First-principles data

DFT-PBEsol predicts that PdBaO3(10-10) surface (P63mc) (film 14.7 angstroms in thickness) has an electron affinity χ of 2.43 eV.